DFT results

compound, symmetry, system, functional, result
InGaN2, P-4m2, "+2% biaxial strain in the (110) plane, other dimensions held", GFN1-xTB (tight binding), E_strain 6.843 meV atom⁻¹; average in-plane stress (tensile positive) 3.541 GPa
antifluorite rubidium selenide, Fm-3m, "(001) in-plane biaxial strain of -2.25%, no out-of-plane cell relaxation", PET-OMat-S+D3(BJ) (machine-learned potential), E_strain 4.870 meV atom⁻¹; average in-plane stress (tensile positive) -0.860 GPa
ordered Si₀.₅Ge₀.₅, P-3m1, biaxially strained by +3% in the (0001) plane, SCAN, E_strain 24.71 meV atom⁻¹; average in-plane stress (tensile positive) 5.743 GPa
GaAlAs2, P3m1, +2.4% uniaxial strain along [0001], PET-OMAD-S (machine-learned potential), E_strain 5.249 meV atom⁻¹; applied uniaxial stress (σ > 0 for tension) 3.025 GPa
rock-salt MgS, Fm-3m, "+3% uniaxial strain along [001], other dimensions held", revPBE+D3(BJ), E_strain 7.372 meV atom⁻¹; applied uniaxial stress (σ > 0 for tension) 4.574 GPa
rutile-type rhodium dioxide, -, biaxially strained by -3% in the (110) plane, PET-MAD-S 1.6 (machine-learned potential), E_strain 37.61 meV atom⁻¹; average in-plane stress (tensile positive) -20.72 GPa
B₂NAs, P-4m2, "(001) in-plane biaxial strain of +2%, no out-of-plane cell relaxation", PET-OMat-S (machine-learned potential), E_strain 11.50 meV atom⁻¹; average in-plane stress (tensile positive) 9.096 GPa
NaSbF6, Fm-3m, +3% uniaxial strain along [111], DFT-r2SCAN, E_strain 0.497 meV atom⁻¹
B4 zinc(II) oxide, -, uniaxial strain ε = +2% along [0001], PET-OMAD-S+D3(BJ) (machine-learned potential), E_strain 1.974 meV atom⁻¹; applied uniaxial stress (σ > 0 for tension) 2.799 GPa
NiAs-type SnCu, P63/mmc, +1% uniaxial strain along [0001], SevenNet-0 (machine-learned potential), E_strain 0.421 meV atom⁻¹; applied uniaxial stress (σ > 0 for tension) 0.714 GPa
BeZnS₂, R3m, uniaxial strain ε = +0.5% along [0001], DFT-PBEsol, E_strain 0.176 meV atom⁻¹; applied uniaxial stress (σ > 0 for tension) 0.782 GPa
SrZn₂Sb₂, P-3m1, biaxially strained by +3% in the (0001) plane, DFT-PBEsol, E_strain 14.32 meV atom⁻¹; average in-plane stress (tensile positive) 2.706 GPa
delafossite cuprous aluminate, R-3m, biaxially strained by -3% in the (0001) plane, rigid-ion Morse (force field), E_strain 23.25 meV atom⁻¹; average in-plane stress (tensile positive) -13.45 GPa
rutile ruthenium(IV) oxide, -, uniaxial strain ε = +0.5% along [110], PET-OMat-S (machine-learned potential), E_strain 0.313 meV atom⁻¹; applied uniaxial stress (σ > 0 for tension) 1.946 GPa
cubic barium fluoride, Fm-3m, uniaxial strain ε = +1.5% along [110], DFT-PBE, E_strain 1.081 meV atom⁻¹; applied uniaxial stress (σ > 0 for tension) 1.142 GPa
ordered Ga₀.₅Al₀.₅Sb, P-4m2, "(001) in-plane biaxial strain of +2.4%, no out-of-plane cell relaxation", PBEsol+D3(BJ), E_strain 12.39 meV atom⁻¹; average in-plane stress (tensile positive) 2.789 GPa